Computed values

Task: estimate the DD-RSH-CAM result for Nb on the Mg site in columbite-type magnesium metaniobate.
Answer: emission linewidth at room temperature for hole capture by the +2 charge state 0.73 eV

Q: What does r2SCAN with HSE06 band edges give for a Li substitutional on Zn in H4Rb2Zn (space group Pnma, No. 62)?
A: The (+1/-1) CTL above the VBM is 2.71 eV and the (+1/-1) CTL below the CBM is 2.48 eV.

Task: estimate the r2SCAN with HSE06 band edges result for a vacant O site in wurtzite beryllium monoxide (remark: further charges may be stable).
Answer: (+2/+1) CTL above the VBM 4.07 eV, (+2/+1) CTL below the CBM 5.51 eV, (+1/0) CTL above the VBM 4.24 eV, (+1/0) CTL below the CBM 5.34 eV, (0/-2) CTL above the VBM 8.51 eV and (0/-2) CTL below the CBM 1.07 eV

Q: What does r2SCAN meta-GGA give for a neutral vacant Ga site in Cr2GaC (chromium gallium carbide) (space group P63/mmc, No. 194) (Ga-rich regime)?
A: The defect formation enthalpy ΔHf is 2.0 eV.

Q: What does HSE06 hybrid DFT give for a vacant Sb site in alpha-silver antimony disulfide (space group C2/c, No. 15)?
A: The (-1/-3) CTL above the VBM is 1.33 eV and the (-1/-3) CTL below the CBM is 0.79 eV.

Q: What does r2SCAN meta-GGA give for Ca2OP2Sr2 (101) (space group I4/mmm, No. 139) (top layer half a plane of CaO, then Sr, from the bulk band edges)?
A: The CBM depth below vacuum is 1.1 eV.

Q: What does r2SCAN+rVV10 give for Cl12Cs4SbTl (112) (space group I41/amd, No. 141) (top layer Cs2Cl6, then TlSb)?
A: The E_surf is 0.2 J/m^2.

Task: estimate the DD-RSH-CAM result for a vacant O site in B2CaLi4O6 (space group Pnnm, No. 58) (4g (0.07, 0.65, 0)) (remark: further charges may be stable).
Answer: (+2/+1) CTL above the VBM 5.00 eV, (+2/+1) CTL below the CBM 4.27 eV, (+1/0) CTL above the VBM 5.27 eV and (+1/0) CTL below the CBM 4.01 eV